Within DD-PBE0 on HSE06 geometries, the point defect Ag<sub>Zr</sub> in monoclinic zirconia (charge -2, spin 1/2, about C1 symmetry, nucleus: Zr with 7 O at 1.99 to 2.28 Å, 3.71 Å from the atom with the most spin) (remark: hardly checked against measurements for such a metal; the isotropic part is numerically unsure by about 3 MHz; the isotropic part lacks core polarization) is found to have an a<sub>iso</sub>(⁹¹Zr) of -9.80 MHz.
Within r²SCAN on HSE06 geometries, F on O's site next to Ta on Hf's site in HfZrO4 (Pc) (polar orthorhombic phase, Hf and Zr in alternate (001) planes, charge -1, spin 1/2, on the O site with 2 Hf and 2 Zr at a mean 2.19 Å, about C1 symmetry, nucleus: Zr with 6 O at 1.99 to 2.29 Å and 1 F at 2.33 Å, 3.88 Å from the atom with the most spin) (remark: hardly checked against measurements for such a metal; this charge is never the stable one; the isotropic part is numerically unsure by about 3 MHz; the isotropic part lacks core polarization; in a test radical the isotropic part was over 25% off the all-electron value) is found to have an a<sub>iso</sub>(⁹¹Zr) of -7.12 MHz.